Computed values

Crystal; Symmetry; Functional; Remark; ΔEf [eV atom⁻¹]
niobium palladium telluride Nb2PdTe4; C2/m; HSE06; -; -0.56
HgCd2S2Se; R3m; HSE06; -; -0.58
Ti-In compound Ti5In4; I4/mmm; r2SCAN; -; -0.18
lead cadmium telluride PbCd4Te5; R3m; HSE06; doubtful: it includes the strain energy of another functional's geometry; -0.51